First-principles data

Q: What does LDA give for orthorhombic Pca2₁ Hf₀.₅Zr₀.₅O₂ ((101) film at 0% biaxial strain, one quasi-random Hf16Zr16O64 cell, uniform polarization reversal with the polar and spacer layers swapping roles) (remark: not checked against measurements)?
A: The spontaneous polarization (half the charge switched along c) is 56.6 μC/cm².

Q: What does PBEsol give for Mg-doped wurtzite ZnS with Mg on 16.7% of cation sites (stress-free, one quasi-random Zn40Mg8S48 cell, uniform polarization reversal through the layered hexagonal structure)?
A: The spontaneous polarization (half the charge switched along c) is 62.8 μC/cm².